compound, case, method, remark, net Ir atom uptake per ALD cycle at 100 °C [atoms/nm²], net Ir atom uptake per ALD cycle at 300 °C [atoms/nm²]
thermal ALD of Ir on Ir(211) using Ir(EtCp)(COD) and N₂H₄, "doses: 10 Pa for 2 s then 100 Pa for 10 s, with 5 s purges, cod: 1,5-cyclooctadiene", a mean-field microkinetic model on RPBE//rev-vdW-DF2 (worse than guessing on published processes), "this model missed its lab check; every site acts as a step edge in the model; the precursor already loosens a ligand as it lands; the model has no sink for the precursor's carbon, so any that stays limits growth; no growth of Ir; that may be false, as this functional puts deposition too far uphill", 0.0077, 0.015